First-principles data

## rhombohedral ordered In0.75Ga0.25Se0.75S0.25 (space group R3m), 2 GPa
B3PW91 results
computed band gap: 1.50 eV

## ZrTiTe4 (space group P2/m), -3% uniaxial strain along [001]
HSE06+D3(BJ) results
total energy per atom referenced to zero strain: 7.124 meV per atom
stress along the uniaxial loading direction (positive for tension): -2.911 GPa

## tetragonal Al4CuIr3 (space group P4/mmm)
AM05 results
remark: doubtful: it includes the strain energy of another functional's geometry
ΔH_f: -0.73 eV/atom

## In2Al2PSb3 (space group P3m1)
r²SCAN+rVV10 results
remark: doubtful: it includes the strain energy of another functional's geometry
ΔH_f: -0.23 eV/atom

## rhombohedral ordered Ga0.4Al0.6N (space group R3m), (0001) in-plane biaxial strain of -1.2%
r²SCAN results
remark: without LO-TO splitting
highest-frequency Γ mode without LO–TO splitting: 865 1/cm

## trigonal NNbV (space group P31m)
PBEsol results
elastic tensor component C33: 455.8 GPa
elastic tensor component C44: 156.8 GPa
Poisson's ratio (Voigt–Reuss–Hill average): 0.279
polycrystalline longitudinal sound velocity: 7.931 km/s
transverse sound velocity v_t of the polycrystalline aggregate: 4.392 km/s
Debye temperature from elastic wave velocities: 641.5 K

## Ra2SrCaBr8 (space group C2/m), +1% uniaxial strain along [010]
PBEsol results
remark: without LO-TO splitting
highest-frequency Γ mode without LO–TO splitting: 157 1/cm

## monoclinic BrCl4Cs2ITh (space group Cm)
SCAN+rVV10 results
remark: doubtful
direction-averaged hole mass m_h (harmonic mean): 4.806 m₀

## Ca2PdAuP2 (space group P-6m2)
rVV10 results
near-Fermi-level density of states (DOS, window half-width ≈ 0.2 eV): 0.280 states/eV per atom

## rhombohedral SrTiO3 (STO) (space group R-3), (10-10) plane strained biaxially by +3%, remaining dimensions unchanged
r²SCAN results
mean distance to the closest neighbouring atom: 2.009 Å
shortest Ti–neighbor distance in the first coordination shell: 1.894 Å
maximum distance from Ti to its first-shell neighbors: 2.158 Å

## tetragonal GeIn4S3 (space group I4/mmm), [100] axis strained uniaxially by +1%
PBEsol results
remark: without LO-TO splitting
highest-frequency Γ mode without LO–TO splitting: 213 1/cm

## Sn2GeSe3 (space group P3m1), +1.6% biaxial strain in the (11-20) plane, other dimensions held
PBEsol results
remark: without LO-TO splitting
highest-frequency Γ mode without LO–TO splitting: 169 1/cm